Compound	Space group	Theory	Result
Cs3 F9 Rb1 Tl2	No. 164	DFT-r2SCAN	shortest Tl–F bond length 2.20 Å; shortest Rb–F bond length 2.63 Å; shortest Cs–F bond length 3.30 Å
Sn₂(SO₄)F₂·H₂O	No. 14	r2SCAN+rVV10	elastic tensor component C44 18.1 GPa; elastic tensor component C55 10.2 GPa; elastic tensor component C66 12.3 GPa; elastic tensor component C15 -0.9 GPa; elastic tensor component C25 -1.5 GPa; elastic tensor component C35 -6.5 GPa
TiMnRhGe	F-43m	DFT-HSE06	calculated minimum direct energy gap 1.52 eV; calculated E_g^SOC 1.02 eV
Ca2 Cl8 Pu1 Rb1	No. 10	r2SCAN+U	hull distance 62 meV atom⁻¹; ρ_calc 3.08 g/cc